DFT results

When tetragonal Sn2LaKO6 [No. 123] (+1.6% biaxial strain in the (001) plane) is calculated with GGA-PBEsol, the volume is 13.6 Å³/atom.
When orthorhombic NbPb2ScO6 [No. 25] (-1.5% biaxial strain in the (010) plane) is calculated with r2SCAN meta-GGA (remark: doubtful), the hole mass (harmonic mean over directions) is 0.564 m_e.